DFT results

r2SCAN+rVV10 run on tetragonal ordered Ba₀.₅Sr₀.₅S (space group P4/nmm, #129) finished: conduction-band density-of-states effective mass = 0.67 m_e, effective conduction band density of states (300 K) = 1.4e+19 cm^-3, ΔE to next CB = 0.00 eV, hole effective mass = 0.94 m_e, mh* (DOS) = 2.5 m_e, effective density of states at the valence band edge at room temperature = 1e+20 cm^-3
r2SCAN+U run on trigonal RbNaUCl₆ (space group P3̄1c, #163) finished: conduction-band density-of-states effective mass = 19 m_e, effective conduction band density of states (300 K) = 2e+21 cm^-3, CB1–CB2 separation within the CBM spin channel = 0.00 eV, spin splitting between the conduction band edges = 0.91 eV, mh* (DOS) = 17 m_e, effective density of states at the valence band edge at room temperature = 1.8e+21 cm^-3
r²SCAN run on monoclinic Sr₂NpVO₆ (space group P2₁/c, #14) finished: conduction-band density-of-states effective mass = 4.4 m_e, effective conduction band density of states (300 K) = 2.3e+20 cm^-3, CB1–CB2 separation within the CBM spin channel = 0.00 eV, spin splitting between the conduction band edges = 0.69 eV, hole effective mass = 1.4 m_e, mh* (DOS) = 1.7 m_e
r2SCAN+U run on Sr2MnHfO6 (space group Fm-3m) finished: conduction-band density-of-states effective mass = 2.8 m_e, effective conduction band density of states (300 K) = 1.2e+20 cm^-3, CB1–CB2 separation within the CBM spin channel = 0.00 eV, hole effective mass = 1.9 m_e, mh* (DOS) = 4.0 m_e, effective density of states at the valence band edge at room temperature = 2e+20 cm^-3
r²SCAN run on monoclinic AgTeO₄ (space group C2/c, #15) finished: conduction-band density-of-states effective mass = 2.2 m_e, effective conduction band density of states (300 K) = 8.3e+19 cm^-3, CB1–CB2 separation within the CBM spin channel = 0.21 eV, hole effective mass = 3.2 m_e, mh* (DOS) = 8.7 m_e, effective density of states at the valence band edge at room temperature = 6.4e+20 cm^-3
r²SCAN run on CdAl2B28 (space group P1) finished: conduction-band density-of-states effective mass = 1.3 m_e, effective conduction band density of states (300 K) = 3.9e+19 cm^-3, ΔE to next CB = 0.64 eV, hole effective mass = 1.2 m_e, mh* (DOS) = 2.2 m_e, effective density of states at the valence band edge at room temperature = 8.2e+19 cm^-3
r²SCAN run on hexagonal BaSrReN₃ (space group P6₃/mmc, #194) finished: conduction-band density-of-states effective mass = 2.6 m_e, effective conduction band density of states (300 K) = 1.1e+20 cm^-3, ΔE to next CB = 0.00 eV, hole effective mass = 1.2 m_e, mh* (DOS) = 9.2 m_e, effective density of states at the valence band edge at room temperature = 7e+20 cm^-3
r²SCAN run on rhombohedral Y₄Ti₃GeO₁₄ (space group R3̄m, #166) finished: conduction-band density-of-states effective mass = 1.9 m_e, effective conduction band density of states (300 K) = 6.7e+19 cm^-3, ΔE to next CB = 0.03 eV, hole effective mass = 1.3 m_e, mh* (DOS) = 2.7 m_e, effective density of states at the valence band edge at room temperature = 1.1e+20 cm^-3
r2SCAN+rVV10 run on C24H31KN4O16 (space group P-1) finished: conduction-band density-of-states effective mass = 12 m_e, effective conduction band density of states (300 K) = 1e+21 cm^-3, ΔE to next CB = 0.00 eV, hole effective mass = 4.0 m_e, mh* (DOS) = 4.0 m_e, effective density of states at the valence band edge at room temperature = 2e+20 cm^-3
r2SCAN+rVV10 run on monoclinic RbCeTiS₄ (space group P2₁/m, #11) finished: conduction-band density-of-states effective mass = 14 m_e, effective conduction band density of states (300 K) = 1.4e+21 cm^-3, CB1–CB2 separation within the CBM spin channel = 0.00 eV, spin splitting between the conduction band edges = 0.30 eV, mh* (DOS) = 20 m_e, effective density of states at the valence band edge at room temperature = 2.2e+21 cm^-3
r²SCAN run on hexagonal Dy₃CuSiS₇ (space group P6₃, #173) finished: conduction-band density-of-states effective mass = 1.2 m_e, effective conduction band density of states (300 K) = 3.4e+19 cm^-3, ΔE to next CB = 0.53 eV, hole effective mass = 1.4 m_e, mh* (DOS) = 2.3 m_e, effective density of states at the valence band edge at room temperature = 9e+19 cm^-3
r²SCAN run on tetragonal Nd₂Fe₂O₃Se₂ (space group I4/mmm, #139) finished: conduction-band density-of-states effective mass = 11 m_e, effective conduction band density of states (300 K) = 8.6e+20 cm^-3, CB1–CB2 separation within the CBM spin channel = 0.42 eV, hole effective mass = 5.5 m_e, mh* (DOS) = 6.5 m_e, effective density of states at the valence band edge at room temperature = 4.2e+20 cm^-3